formula  space group  system  method  remark  result
HgMg6O7  R-3m  -  DFT-r2SCAN  -  cell volume per atom 9.9 Å³ per atom
GaAuBe2Se4  I-42m  -  M06-2X  -  calculated energy band gap 4.91 eV
Al2CuNi  R3m  -  DFT-r2SCAN  -  cell volume per atom 12.7 Å³ per atom
In3TlH4Se4  P1  -  MACE-MPA-0+D3(BJ) (machine-learned potential)  -  Hill shear modulus 7.33 GPa; Young's modulus (Voigt–Reuss–Hill average) 17.89 GPa; VRH Poisson's ratio 0.220
TaNiCo  P63/mmc  -  DFT-HSE06  -  cell volume per atom 12.6 Å³ per atom
AsCu3  Pm-3m  under an applied pressure of 3 GPa  PET-OMAD-S (machine-learned potential)  -  lowest zone-center optical phonon frequency (negative if imaginary) 111.5 1/cm
Nb2MoS6  R-3  -  rVV10  -  density of states N(E) averaged over approximately EF ± 0.2 eV 0.578 states/eV per atom
Zn2Ti  P-62m  -  DFT-PBEsol  -  C44 101.7 GPa; VRH Poisson's ratio 0.256; polycrystalline longitudinal sound velocity 5.591 km s⁻¹; vt (polycrystal) 3.204 km s⁻¹; Debye temperature derived from elastic moduli 434.6 K
Ti3TaIr2  Cmmm  -  N12  -  cell volume per atom 15.1 Å³ per atom
NbTa2N3  Ima2  -  DFT-PBEsol  -  formation energy per atom -1.34 eV per atom
SnAg2MgSe4  I-4  -  DFT-r2SCAN  doubtful  in-plane (⊥ c) lattice thermal conductivity at 300 K 0.697 W/m-K
NaLiMgCl4  P2/m  -  SevenNet-l3i5 (machine-learned potential)  -  formation energy per atom -1.88 eV per atom
NbCu2KS4  Ama2  -  DFT-HSE06  -  calculated energy band gap 2.81 eV
AlGaInP3  C222_1  -  evGW0@r²SCAN  -  calculated energy band gap 2.16 eV
HgAg2SiO4  Pmn2_1  -  DFT-r2SCAN  doubtful: the gap is so narrow that the bands may be inverted  electron effective mass m* 0.33 mₑ
HfTe2Se  P2_1/m  -  BEEF-vdW  -  density of states N(E) averaged over approximately EF ± 0.4 eV 0.256 states/eV per atom; formation energy referenced to the P21/m phases of HfSe3 and HfTe3 2.300 meV atom⁻¹
L12 Al3Nb  -  -  PET-OMAD-S (machine-learned potential)  -  cell volume per atom 15.5 Å³ per atom
two-layer pseudowollastonite (CaSiO3)  C2/c  under biaxial strain of -1% in the (001) plane  DFT-HSE06  -  calculated lowest direct bandgap 6.523 eV
CuAgPtHf  I-4m2  in the HfPtPdCu lattice  DFT-PBEsol  -  density of states N(E) averaged over approximately EF ± 0.2 eV 0.455 states/eV per atom; mean Fermi speed 3.168 10⁵ m/s; polarization-averaged intraband plasma energy 3.308 eV; ħω_p,ab 3.695 eV; unscreened plasma frequency along c 2.349 eV; ρ0λ averaged over transport directions 20.27 10⁻¹⁶ Ω m²
Ag3VS3Se  R3m  -  vdW-DF3-opt1  -  formation energy per atom -0.38 eV per atom
InSbF6  C2/m  -  r²SCAN+D3(BJ)-ATM  doubtful  reciprocal of the direction-averaged inverse hole effective mass 1.254 mₑ
ZnCdMg2O4  R3m  +3% [0001] uniaxial strain  MACE-MPA-0 (machine-learned potential)  -  E(ε) − E(0) 6.993 meV atom⁻¹; σ_uniaxial (tensile > 0) 7.067 GPa
ZnAuAgSiSe4  I-4  -  HISS+SOC  -  lowest zone-center optical phonon frequency (negative if imaginary) 18.50 1/cm
HfCs2Cl4Br2  C2/m  under biaxial strain of +3% in the (100) plane  DFT-r2SCAN  -  lattice parameter a 12.74 Å; length of lattice vector b 7.654 Å; unit-cell edge length c 6.375 Å; ρ 3.985 g/cm3; mean nearest-neighbour distance 2.775 Å; d_min(Br–first shell) 2.626 Å